When Sn4Pb2CaBa2 [#12] is calculated with r2SCAN+rVV10, the shear modulus is 20 GPa and the Young's modulus is 51 GPa. We ran r2SCAN+rVV10 on sinhalite (AlMgBO4) and found that its shear modulus is 124 GPa and its Young's modulus is 304 GPa. We ran r2SCAN meta-GGA on VTi3Mg2N6 [#13] and found that its shear modulus is 174 GPa and its Young's modulus is 415 GPa. We ran r2SCAN meta-GGA on Fe5Mn [#216] and found that its shear modulus is 86 GPa and its Young's modulus is 224 GPa. When lithium aluminium hydride (LiAlH4) [#60] is calculated with r2SCAN meta-GGA, the shear modulus is 35 GPa and the Young's modulus is 82 GPa. We ran r2SCAN+rVV10 on Sn4O9P2 [#121] and found that its shear modulus is 9 GPa and its Young's modulus is 24 GPa. We ran r2SCAN meta-GGA on Mo3C2P [#187] and found that its shear modulus is 209 GPa and its Young's modulus is 511 GPa. We ran r2SCAN meta-GGA on Ni8Sc5Lu3 [#221] and found that its shear modulus is 49 GPa and its Young's modulus is 128 GPa. When BiIn2Na [#139] is calculated with r2SCAN+rVV10, the shear modulus is 12 GPa and the Young's modulus is 33 GPa. We ran r2SCAN+U+rVV10 on Cu4RbCsF12 [#5] and found that its shear modulus is 26 GPa and its Young's modulus is 67 GPa. We ran r2SCAN meta-GGA on CuZnGaS3 [C2221] and found that its shear modulus is 38 GPa and its Young's modulus is 99 GPa. We ran r2SCAN+U on RuNi2Li3O6 [#70] and found that its shear modulus is 74 GPa and its Young's modulus is 187 GPa. We ran r2SCAN meta-GGA on FeNi3Ge3As [Pm] and found that its shear modulus is 73 GPa and its Young's modulus is 186 GPa. We ran r2SCAN+rVV10 on Nb2TiS4 [#51] and found that its shear modulus is 80 GPa and its Young's modulus is 193 GPa. We ran r2SCAN meta-GGA on MnPt2 [I41/amd] and found that its shear modulus is 89 GPa and its Young's modulus is 234 GPa. When Al3ZnSc2 [#69] is calculated with r2SCAN meta-GGA, the shear modulus is 73 GPa and the Young's modulus is 173 GPa.